Compound; Space group; Method; Result
WTaCN; Cm, #8; DFT (PBEsol); "mean N–neighbor distance (6 nearest neighbors) 2.208 Å; mean C–neighbor distance (6 nearest neighbors) 2.206 Å"
Zr2Hf4C5N; Pm, #6; DFT (PBEsol); "mean N–neighbor distance (6 nearest neighbors) 2.310 Å; mean C–neighbor distance (6 nearest neighbors) 2.304 Å"
Hf2ZrCN2; C2, #5; DFT (PBE); "mean N–neighbor distance (6 nearest neighbors) 2.308 Å; mean C–neighbor distance (6 nearest neighbors) 2.287 Å"
HfZr7C3N5; Cm; DFT (r2SCAN); "mean N–neighbor distance (6 nearest neighbors) 2.315 Å; mean C–neighbor distance (6 nearest neighbors) 2.310 Å"
Nb2AsN; Pc, #7; DFT (r2SCAN); "mean N–neighbor distance (6 nearest neighbors) 2.370 Å; mean As–neighbor distance (6 nearest neighbors) 2.642 Å"
Nb3Ta3P4N2; P1, #1; DFT (PBEsol); mean N–neighbor distance (6 nearest neighbors) 2.387 Å